TiSn3S8 [R-3m], +3% uniaxial strain along [11-20]; hybrid DFT (HSE06); calculated minimum direct energy gap 1.230 eV
stannite-type Cu2CoSiS4, at 5 GPa; DFT (PBEsol); relative volume change -4.650 %
ordered Si0.5Ge0.5 [Cm], -2.4% uniaxial strain along [010]; Tersoff (force field); E(ε) − E(0) 5.481 meV per atom; uniaxial stress (tension positive) -3.397 GPa
ordered Mg0.75Zn0.25S [P-6m2]; DFT (PBEsol); formation energy from the elements -1.20 eV per atom
YLuO3 [P3m1], on the lattice of LaLuO3; DFT (PBEsol) (remark: doubtful); calculated energy band gap 3.77 eV
Ag3LiS2 [Ibam], +0.75% uniaxial strain along [100]; CHGNet 0.3.0 (machine-learned potential) (remark: doubtful: it relaxed to a cell whose proportions differ from the given one's by over 8%); volume 21.7 Å³/atom
Al4P2AsSb [Pmm2], at 6 GPa; GLLB-SC; effective mass of electrons 0.27 m0
ordered HfSSe0.5Te0.5 [P3m1]; PBE+D3(BJ); DOS near EF (about ±0.2 eV) 0.412 states/eV per atom